First-principles data

Crystal & Case & Functional & Remark & Mixing energy relative to isostructural NbWS₄ and TaWS₄ sheets [meV atom⁻¹] \\
\hline
TaNbW₂S₈ & sheet & WC & doubtful: it includes the strain energy of another functional's geometry & -0.354 \\